DFT (PBEsol) gives a substitutional Pb impurity at the Ga site (Pb$_\text{Ga}$) (14-fold site) in YRuGa$_3$ in Pm$\bar{3}$m (1 in every 18 substituted) a substitution energy of 0.07 eV. hybrid DFT (HSE06) predicts that a substitutional P impurity at the Ge site (P$_\text{Ge}$) in ordered Mg$_2$Si$_{0.25}$Ge$_{0.75}$ in Pm$\bar{3}$m (1 in every 6 substituted) has a substitution energy of -0.37 eV. DFT (PBEsol) gives a substitutional Se impurity at the Te site (Se$_\text{Te}$) in Sc$_2$AsTe in R$\bar{3}$m (1 in every 7 substituted) a substitution energy of -0.77 eV. DFT (LDA) gives a substitutional Cl impurity at the S site (Cl$_\text{S}$) (site 3 of 5) in Hf$_4$NbS$_{10}$ in C2/m (1 in every 30 substituted) (remark: doubtful: it includes the strain energy of another functional's geometry) a substitution energy of -0.35 eV. r2SCAN+SOC predicts that a substitutional Cd impurity at the Mg site (Cd$_\text{Mg}$) (site 2 of 3) in ordered BaMg$_2$In$_{0.5}$Ga$_{1.5}$ in P$\bar{4}$m2 (1 in every 16 substituted) has a substitution energy of -0.12 eV. rev-vdW-DF2 predicts that a substitutional Sb impurity at the Hf site (Sb$_\text{Hf}$) in Hf$_2$TiSe$_4$Te$_2$ in C2/m (1 in every 6 substituted) (remark: doubtful: it includes the strain energy of another functional's geometry) has a substitution energy of 3.61 eV. DFT (LDA) gives a substitutional Ga impurity at the Hg site (Ga$_\text{Hg}$) in Cd$_5$HgSeTe$_5$ in P3m1 (1 in every 4 substituted) (remark: doubtful: it includes the strain energy of another functional's geometry) a substitution energy of 0.20 eV. hybrid DFT (HSE06) predicts that a substitutional Nb impurity at the Sn site (Nb$_\text{Sn}$) in BaB$_2$SnO$_6$ in R$\bar{3}$ (1 in every 4 substituted) (remark: doubtful: it includes the strain energy of another functional's geometry) has a substitution energy of -2.59 eV. r2SCAN+rVV10 gives a substitutional Co impurity at the Sc site (Co$_\text{Sc}$) in discandium carbide in P$\bar{3}$m1 (1 in every 18 substituted) a substitution energy of 1.97 eV. DFT (r2SCAN) gives Mo substituting for Hf in HfRhNiZn in I-4m2 (1 in 8) a substitution energy of 2.05 eV. r2SCAN+D3(BJ) gives Sn substituting for Sb in Sr3BSbO3 in P63/mmc (1 in 6) (remark: doubtful: it includes the strain energy of another functional's geometry) a substitution energy of 2.32 eV. rVV10 gives Bi substituting for Se (next to 3 Zr) in HfZrS2Se2 in P2/m (1 in 8) (remark: doubtful) a substitution energy of 2.50 eV. hybrid DFT (HSE06) predicts that a substitutional Si impurity at the As site (Si$_\text{As}$) (4-fold site) in Ca$_2$MgRh$_4$As$_3$ in P$\bar{4}$m2 (1 in every 12 substituted) has a substitution energy of -0.34 eV. hybrid DFT (HSE06) gives a substitutional Ag impurity at the Mn site (Ag$_\text{Mn}$) (12-fold site) in antiperovskite tetramanganese nitride in Pm$\bar{3}$m (1 in every 32 substituted) a substitution energy of -1.05 eV. optB86b-vdW predicts that a substitutional As impurity at the Ge site (As$_\text{Ge}$) (next to 2 Ge and 2 Si) in Sn$_2$Ge$_3$Si$_7$ in Cm (1 in every 9 substituted) (remark: doubtful: it includes the strain energy of another functional's geometry) has a substitution energy of 0.46 eV. SOGGA gives a substitutional Se impurity at the O site (Se$_\text{O}$) in Sn$_2$OF$_5$ in C2/m (1 in every 4 substituted) (remark: doubtful: it includes the strain energy of another functional's geometry) a substitution energy of 3.40 eV.